Calculated properties

1. G-phase Al16Co7Ti6 (210): DFT-r2SCAN surface energy σ 2.16 J/m2